Compound; Symmetry; Case; Theory; Remark; Result
NTe₂O; #2; -; rVV10; -; lowest optical phonon at the zone centre (negative if imaginary) 27.69 cm⁻¹
RbKBr₂F₂; #63; -; PBEsol; -; "lowest optical phonon at the zone centre (negative if imaginary) 43.79 cm⁻¹; mean electronic relative permittivity 2.853; long-wavelength refractive index (mean over directions) 1.689"
MgWS₄; #13; (100)-plane biaxial strain: -4.5%, cell clamped out of plane; PET-MAD-S 1.6 (machine-learned potential); -; lowest optical phonon at the zone centre (negative if imaginary) 55.54 cm⁻¹
Na₂InGaS₄; #121; -; PBEsol; -; "lowest optical phonon at the zone centre (negative if imaginary) 69.33 cm⁻¹; mean electronic relative permittivity 4.611; long-wavelength refractive index (mean over directions) 2.147"
In₄P₂AsSb; #156; -; AM05; -; lowest optical phonon at the zone centre (negative if imaginary) 28.42 cm⁻¹
CsZn₄Bi₃; #123; -; PBEsol; -; lowest optical phonon at the zone centre (negative if imaginary) -45.64 cm⁻¹
HfNb3V2N6; P3m1; -; PBEsol; -; "lowest optical phonon at the zone centre (negative if imaginary) 76.71 cm⁻¹; resistivity from phonons at 300 K (in the basal plane) 23.32 μΩ cm; resistivity from phonons at 300 K (along c) 60.77 μΩ cm; electron-phonon coupling constant λ 0.251; electrons' mean free path at 300 K 7.489 nm"
Au₅Ge; #12; -; PBEsol; -; lowest optical phonon at the zone centre (negative if imaginary) 41.34 cm⁻¹
ZnSiS₃; #148; -; LDA; doubtful: it relaxed to a cell whose proportions differ from the given one's by over 8%; lowest optical phonon at the zone centre (negative if imaginary) 50.04 cm⁻¹
MnCo; Pm-3m; +2.4% biaxial strain in the (110) plane; MACE-MPA-0 (machine-learned potential); -; lowest optical phonon at the zone centre (negative if imaginary) 194.6 cm⁻¹
Ru₂CoAl₄; #166; -2% axial strain in the [112̄0] direction; r²SCAN; -; lowest optical phonon at the zone centre (negative if imaginary) 110.3 cm⁻¹
ScYS₃; #161; -; r²SCAN; -; "lowest optical phonon at the zone centre (negative if imaginary) 101.1 cm⁻¹; mean electronic relative permittivity 6.490; long-wavelength refractive index (mean over directions) 2.547; birefringence (extraordinary less ordinary index) -0.005"
CaLa₃Al₈; #156; -; PBEsol; -; "lowest optical phonon at the zone centre (negative if imaginary) 87.97 cm⁻¹; resistivity from phonons at 300 K (in the basal plane) 66.95 μΩ cm; resistivity from phonons at 300 K (along c) 65.42 μΩ cm; electron-phonon coupling constant λ 0.448; electrons' mean free path at 300 K 3.851 nm"
AgInSn₂; #123; +6.75% [100]/[001] shear strain; HISS; -; lowest optical phonon at the zone centre (negative if imaginary) 18.82 cm⁻¹
trigonal barium disilicide; -; -; SOGGA; -; lowest optical phonon at the zone centre (negative if imaginary) 149.5 cm⁻¹
La₂Rh₃Pt; #166; -; HSE06; -; lowest optical phonon at the zone centre (negative if imaginary) 69.81 cm⁻¹
TaCoGe; #129; keeping the ZrCoGe lattice; PBEsol; -; lowest optical phonon at the zone centre (negative if imaginary) 77.37 cm⁻¹
CsCaI3; Cmcm; on the lattice of CsPbI3; r²SCAN; -; "lowest optical phonon at the zone centre (negative if imaginary) 30.04 cm⁻¹; mean electronic relative permittivity 3.208; long-wavelength refractive index (mean over directions) 1.791"
Sc₃HfZn₄; #123; -; PBEsol; -; "lowest optical phonon at the zone centre (negative if imaginary) 70.78 cm⁻¹; resistivity from phonons at 300 K (in the basal plane) 37.62 μΩ cm; resistivity from phonons at 300 K (along c) 63.18 μΩ cm; electron-phonon coupling constant λ 0.328; electrons' mean free path at 300 K 3.698 nm"
Rb2NaInF6; Fm-3m; -; WC; -; lowest optical phonon at the zone centre (negative if imaginary) -60.50 cm⁻¹
Au₂In₂Sb; #164; -3% axial strain in the [112̄0] direction; HSE06; -; lowest optical phonon at the zone centre (negative if imaginary) 49.25 cm⁻¹
ScHfRuPt; #216; -; PBEsol; -; lowest optical phonon at the zone centre (negative if imaginary) 114.6 cm⁻¹
beta-gallium(II) sulfide; #194; +2.4% [11̄00]/[0001] shear strain; r2SCAN+D3(BJ); -; lowest optical phonon at the zone centre (negative if imaginary) 20.13 cm⁻¹
CoMn₈; #139; -; r²SCAN; "not the ground state; doubtful"; lowest optical phonon at the zone centre (negative if imaginary) 122.7 cm⁻¹
AgHg₂GaTe₄; #121; -; r²SCAN; -; "lowest optical phonon at the zone centre (negative if imaginary) 22.21 cm⁻¹; lattice thermal conductivity across the c axis at 300 K 0.897 W/(m K); mean lattice thermal conductivity at 300 K with a single isotope of each element 0.826 W/(m K)"
Ta₂CoRu₅; #139; under 3 GPa pressure; HSE06; -; lowest optical phonon at the zone centre (negative if imaginary) 73.39 cm⁻¹
Li₂TlPO₄; #121; -1.5% axial strain in the [100] direction; PBEsol; -; lowest optical phonon at the zone centre (negative if imaginary) 65.11 cm⁻¹
Ba₂Br₅; #72; -; PBEsol; -; lowest optical phonon at the zone centre (negative if imaginary) 41.60 cm⁻¹
In3Ga2P3As2; Imm2; -; MACE-MPA-0 (machine-learned potential); -; lowest optical phonon at the zone centre (negative if imaginary) 52.73 cm⁻¹
In4AlAsP4; R3m; -; PBEsol; -; "lowest optical phonon at the zone centre (negative if imaginary) 35.42 cm⁻¹; mean lattice thermal conductivity at 300 K 19.73 W/(m K); lattice thermal conductivity across the c axis at 300 K 22.82 W/(m K); mean lattice thermal conductivity at 300 K with a single isotope of each element 19.78 W/(m K)"
PbCdSnS3; P3m1; -; PET-OMat-S (machine-learned potential); -; lowest optical phonon at the zone centre (negative if imaginary) 43.88 cm⁻¹
Hf₃MoN₄; #25; -; PET-OMAD-S (machine-learned potential); -; lowest optical phonon at the zone centre (negative if imaginary) 119.1 cm⁻¹